Task: estimate the DFT-r2SCAN result for ScRuGa (P-62m, hexagonal).
Answer: mean imaginary part of the interband dielectric function from 800 to 2500 nm 24

Q: What does DFT-r2SCAN give for ordered Hf0.5Zr0.5Al (P4/mmm, tetragonal)?
A: The mean imaginary part of the interband dielectric function from 800 to 2500 nm is 25.

Q: What does r²SCAN+rVV10 give for Ba4CaLa3Te8 (R-3m, rhombohedral)?
A: The mean imaginary part of the interband dielectric function from 800 to 2500 nm is 1.4.

Task: estimate the DFT-r2SCAN result for Ti3MoGa4 (Pmn21, orthorhombic).
Answer: mean imaginary part of the interband dielectric function from 800 to 2500 nm 39

Q: What does DFT-r2SCAN give for La2Rh3InAs4 (P-4m2)?
A: The mean imaginary part of the interband dielectric function from 800 to 2500 nm is 26.

Q: What does DFT-r2SCAN give for HfSb2 (P4/nmm)?
A: The mean imaginary part of the interband dielectric function from 800 to 2500 nm is 16.

Task: estimate the DFT-r2SCAN result for Ta5W4Ru (P4/mmm, tetragonal).
Answer: mean imaginary part of the interband dielectric function from 800 to 2500 nm 44

Q: What does DFT-r2SCAN give for Pt2Ga5 (C2/c)?
A: The mean imaginary part of the interband dielectric function from 800 to 2500 nm is 38.

Q: What does DFT-r2SCAN give for Y4GeAs2Se (P2/m, monoclinic)?
A: The mean imaginary part of the interband dielectric function from 800 to 2500 nm is 13.

Q: What does DFT-r2SCAN give for La2PdAu3Ge4 (P4mm, tetragonal)?
A: The mean imaginary part of the interband dielectric function from 800 to 2500 nm is 27.

Q: What does DFT-r2SCAN give for Y4NiS3 (P2/c, monoclinic)?
A: The mean imaginary part of the interband dielectric function from 800 to 2500 nm is 24.

Q: What does DFT-r2SCAN give for CaCu2P4 (Fddd, orthorhombic)?
A: The mean imaginary part of the interband dielectric function from 800 to 2500 nm is 5.9.